First-principles data

1. F-terminated m-ZrO2(-111) (18.0 F nm⁻²), reaction Zr* + 4 F* + Hacac(g) → Zr vacancy + ZrF3(acac)(g) + HF(g) at a top Zr atom (originally bonded to already come out onto the surface, 6.4 Å from its site, and has 6 F), 1.33 nm² cell of a rebuilt version of the surface: rev-vdW-DF2//r²SCAN+rVV10 (remark: r2SCAN+rVV10 missed its lab check on which materials etch; the surface has many rebuilt forms, and lower ones may exist; the surface is metastable, as it has a lower form) overall reaction energy, normalized per atom removed 1.89 eV
2. gas-phase reaction Ru(hfac)2 + H2O → Ru(OH)(hfac) + Hhfac, hfac: hexafluoroacetylacetonato: transition-state theory on r²SCAN-D4//PBE0-D3(BJ) (remark: not checked against measurements; the saddle lies below the separated products; a ground state's spin is unsure; a lower saddle may have been missed; the barrier from the reactants' complex may be much higher) log10 of the rate per molecule in s⁻¹ at a co-reactant partial pressure of 100 Pa and 200 °C -9.1, log10 of the rate per molecule in s⁻¹ at a co-reactant partial pressure of 100 Pa and 300 °C -7.1, log10 of the rate per molecule in s⁻¹ at a co-reactant partial pressure of 100 Pa and 400 °C -5.6
3. 2×1 reconstruction of the clean Si(001) surface, reaction GeH4(g) → GeH3* + H* (dissociative adsorption) at the two atoms of one dimer (bare Ge and bare Ge), 2.36 nm² supercell: rev-vdW-DF2//r²SCAN+rVV10 (remark: not checked against measurements) E_ads of the unreacted molecule (negative = bound) -0.39 eV, reaction energy relative to the separated reactants -1.46 eV
4. aqueous [TiO(C2H3O2)(H2O)4]⁺, distorted pentagonal bipyramidal, singlet, ligand bound by 2 carboxyl O; ligand, in any protonation state: acetate: ωB97M-V/SMD//B3LYP-D4 with no outer waters q_IAO(Ti) 1.41 e, intrinsic atomic orbital charge on the acetate ligand -0.49 e, average H2O ligand charge (IAO) 0.17 e, IAO charge on the oxo ligand -0.61 e, highest IAO charge on any H atom 0.445 e
5. H-terminated Si(110) (except at the reaction site), reaction BH2* + H* → BH* + H2(g) (elimination from an adsorbed fragment; the group's H leaves with the other site's H, and its B atom bonds to that site) at two bonded surface atoms (Si-BH2 and Si-H), cell area 1.25 nm²: r²SCAN+rVV10 (remark: an unconfirmed saddle) zero-point correction to the activation barrier -0.11 eV
6. hydrogenated amorphous silicon carbide (SiC:H) with 42% H (modelled as Si40C44H60), reaction Si-H + H2O → Si-OH + H2 of one molecule with one Si-H bond, at one 1.48 Å bond picked as typical, with the attacked Si bonded to H at 1.48, C at 1.85, C at 1.87 and C at 1.89 Å, and the leaving H to 1 Si, at the transition state: r²SCAN+rVV10 (remark: the glass is a bond-switching model) imaginary-mode wavenumber with the rest of the host held rigid 640 cm⁻¹, Si(attacked)–H(leaving) distance 1.64 Å, Si–O distance (attacked atom to the molecule's O) 1.91 Å, distance of the transferred hydrogen atom from the molecule's oxygen atom 1.07 Å, distance d between the departing hydrogen and the hydrogen being transferred 1.26 Å
7. an isolated pair of neutral Si and Ti atoms, lowest electronic state found, relative to the separate atoms: scalar-relativistic r²SCAN (remark: not checked against measurements; r2SCAN's free Ti atom has a configuration that isn't the lowest in CCSD(T)) interaction potential at an internuclear distance of 1.4 Å 10.50 eV, interaction potential at an internuclear distance of 1.5 Å 6.121 eV, interaction potential at an internuclear distance of 1.6 Å 3.108 eV, interaction potential at an internuclear distance of 1.8 Å -0.235 eV, interaction potential at an internuclear distance of 2 Å -1.515 eV
8. gas-phase reaction Ba(dmap)2 + H2O → Ba(OH)(dmap) + Hdmap, dmap: 1-dimethylamino-2-propoxo: transition-state theory on ωB97M(2)//PBE0-D3(BJ) (remark: not checked against measurements; the saddle lies below the separated products; the reactants first form a complex; the barrier from the reactants' complex may be much higher) log10 of the rate per molecule in s⁻¹ at a co-reactant partial pressure of 100 Pa and 200 °C 5.5, log10 of the rate per molecule in s⁻¹ at a co-reactant partial pressure of 100 Pa and 300 °C 6.3, log10 of the rate per molecule in s⁻¹ at a co-reactant partial pressure of 100 Pa and 400 °C 6.9